Computed values

r2SCAN and r2SCAN+rVV10 gives monoclinic niobium iridium selenide NbIrSe<sub>4</sub> (Cm) a clamped-ion dielectric permittivity ε(∞) of 15.5, a vibrational part of the static dielectric constant of 5.44, an index of refraction of 3.93, an optical birefringence of 1.619, an electronic zero-frequency reflectivity R(0) of 0.354 and an electronic polarisability of 26.0 Å³ per formula unit.
DFT (r2SCAN) gives monoclinic BaSrHfZrO<sub>6</sub> (P2<sub>1</sub>) a clamped-ion dielectric permittivity ε(∞) of 4.29, a vibrational part of the static dielectric constant of 39.6, an index of refraction of 2.07, an optical birefringence of 0.013, an electronic zero-frequency reflectivity R(0) of 0.122 and an electronic polarisability of 17.8 Å³ per formula unit.
DFT (r2SCAN) gives tetragonal silver gold fluoride Ag<sub>5</sub>AuF<sub>8</sub> (I-4) a clamped-ion dielectric permittivity ε(∞) of 5.00, a vibrational part of the static dielectric constant of 5.04, an index of refraction of 2.24, an optical birefringence of 0.348, an electronic zero-frequency reflectivity R(0) of 0.146 and an electronic polarisability of 26.8 Å³ per formula unit.
hybrid DFT (HSE06) gives orthorhombic K-Ag-Bi compound K<sub>2</sub>AgBi (Cmcm) a clamped-ion dielectric permittivity ε(∞) of 7.34, an index of refraction of 2.71, an optical birefringence of 0.551, an electronic zero-frequency reflectivity R(0) of 0.212 and an electronic polarisability of 22.5 Å³ per formula unit.
r2SCAN+U and HSE06 gives tetragonal MnSb<sub>2</sub>O<sub>4</sub> (P4<sub>2</sub>/mbc) a clamped-ion dielectric permittivity ε(∞) of 4.22, a vibrational part of the static dielectric constant of 6.02, an index of refraction of 2.05, an optical birefringence of 0.079, an electronic zero-frequency reflectivity R(0) of 0.119 and an electronic polarisability of 14.2 Å³ per formula unit.
r2SCAN and r2SCAN+rVV10 gives rhombohedral Ca<sub>2</sub>TeSe (R-3m) a clamped-ion dielectric permittivity ε(∞) of 5.59, a vibrational part of the static dielectric constant of 5.59, an index of refraction of 2.37, an optical birefringence of 0.012, an electronic zero-frequency reflectivity R(0) of 0.165 and an electronic polarisability of 16.6 Å³ per formula unit.
DFT (r2SCAN) predicts that tetragonal aluminum arsenide AlAs (P4<sub>2</sub>/mnm) has a clamped-ion dielectric permittivity ε(∞) of 7.90, a vibrational part of the static dielectric constant of 2.05, an index of refraction of 2.81, an optical birefringence of 0.054, an electronic zero-frequency reflectivity R(0) of 0.226 and an electronic polarisability of 7.98 Å³ per formula unit. As measured, AlAs (F-43m) has a refractive index of 2.95 (at 850 nm). As measured, AlAs (sphalerite, F-43m) has an electronic permittivity of 8.16 (extrapolated to high frequency).
DFT (r2SCAN) gives orthorhombic Bi<sub>2</sub>O<sub>2</sub>(SeO<sub>4</sub>) (Ccce) a clamped-ion dielectric permittivity ε(∞) of 5.10, a vibrational part of the static dielectric constant of 41.9, an index of refraction of 2.26, an optical birefringence of 0.052, an electronic zero-frequency reflectivity R(0) of 0.149 and an electronic polarisability of 17.3 Å³ per formula unit.